Computed values

formula; system; functional; remark; X-ray absorption cross-section σ at O K-edge peak 1 of 2 [Mb]; O K-edge absorption cross section at the 2nd of 2 peaks [Mb]
amorphous ternary oxide containing indium and zinc in a mole ratio of 5 to 1; O atom (neighbours In at 2.05 Å (which has 5 O), In at 2.08 Å (5 O), In at 2.09 Å (5 O)), no defects, quench #4, broadening = 1 eV, energy calibrated to expt. ZnO peak; LAK with a full core hole on r2SCAN geometries; "not checked against measurements; a learned potential made the glass"; 0.92; 0.88